* the aqueous cleavage of the Si-N bond of Si(NH2)2F-NHSiH3 (a cluster model of silicon nitride) by HF, 2 further explicit waters, etchant at 1 mol/L, associative path: ωB97M-V/C-PCM//B3LYP-D4 (remark: this method missed its lab check; in ωB97M-V/SMD it lies below a neighboring minimum, so is no barrier from that side) first transition-state free energy referenced to the reactants at infinite separation (silicon–fluorine bond formation, 25 °C) 36.0 kJ mol⁻¹, ΔG‡ for H transfer via TS3 measured from the separated reactants at 25 °C -20.4 kJ mol⁻¹
* H2SO4-mediated In–As bond scission in the InAs model cluster In(OH)2(H2O)-AsH2 in water, pathway with the new ligand coordinating to the metal first, 3 additional explicit waters, preformed etchant complex at 1 mol/L: LC-ωPBE-D3(BJ)/SMD//B3LYP-D4 (remark: this method missed its lab check; a structure keeps a stray imaginary mode; includes the metal's uptake of water; the metal may hold too few waters) first transition-state free energy referenced to the reactants at infinite separation (indium–oxygen bond formation, 25 °C) -51.6 kJ mol⁻¹